Calculated properties

At the GLLB-SC level, Pb₂ZrTiO₆ in P4mm (-3% uniaxial strain along [001], other dimensions held) shows a theoretical lowest direct band-gap energy E_dir of 4.547 eV.

At the r²SCAN+D3(BJ) level, AgAsBr₄ in C2/m shows a theoretical lowest direct band-gap energy E_dir of 1.345 eV.

According to PBE0, YSc₄GaN₆ in P4mm (on the lattice of YSc4InN6) has a theoretical lowest direct band-gap energy E_dir of 1.781 eV.

According to GW (G0W0@PBE), ScInN₂ in P4/mmm (+1% uniaxial strain along [001]) has a theoretical lowest direct band-gap energy E_dir of 1.461 eV.

According to PBE, InVO₄ in Cmmm has a theoretical lowest direct band-gap energy E_dir of 0.573 eV.

According to HSE06, HfTi3O8 in I-42m has a theoretical lowest direct band-gap energy E_dir of 4.068 eV.

According to PBEsol, LaYAl₂O₆ in I4̄2m (+2.4% biaxial strain in the (001) plane) has a theoretical lowest direct band-gap energy E_dir of 3.802 eV.

At the PBE level, SnSi₇ in P4̄3m (+1% biaxial strain in the (001) plane, other dimensions held) shows a theoretical lowest direct band-gap energy E_dir of 0.199 eV.

According to HSE06@PBE, Ge₃N₄ in P31c (+3.6% uniaxial strain along [0001]) has a theoretical lowest direct band-gap energy E_dir of 3.691 eV.

According to HSE06@PBE, Al₂AsP in P3m1 (+1.5% biaxial strain in the (10-10) plane) has a theoretical lowest direct band-gap energy E_dir of 2.511 eV.

According to GW (G0W0@LDA), Sn₂S₃Se in P3m1 has a theoretical lowest direct band-gap energy E_dir of 1.513 eV.

At the HSE06 level, Ti2N2ClBr in Pmm2 shows a theoretical lowest direct band-gap energy E_dir of 1.581 eV.

According to HSE06@PBE, HYO₂ in Pnma has a theoretical lowest direct band-gap energy E_dir of 6.614 eV.

According to HSEsol, SnO₂ in P4₂/mnm (on the lattice of WO2) has a theoretical lowest direct band-gap energy E_dir of 3.421 eV. In experiments on unstrained SnO2 (P42/mnm), the band gap is 3.47 eV (298 K).

At the vdW-DF-cx level, HfZrO₄ in P2₁/m shows a theoretical lowest direct band-gap energy E_dir of 4.206 eV.

At the PBE0@PBE level, CsRbSnF6 in P3m1 (+2% biaxial strain in the (10-10) plane) shows a theoretical lowest direct band-gap energy E_dir of 8.555 eV.